DFT results

Compound & Symmetry & Case & Method & Remark & Total magnetic moment per cell [μ_B] & Maximum spin magnetic moment on a single atom [μ_B] \\
\hline
Lu$_{5}$Sn$_{3}$ & P6$_{3}$/mcm & $\mathrm{Ti_{Lu}}$ defect (8-fold site), 10% Ti & HSE06 & doubtful & 2.802 & 1.725 \\
indium vanadate-V & - & $\mathrm{Al_{V}}$ defect, 1 in 4 & PBEsol & - & 2 & 0.392 \\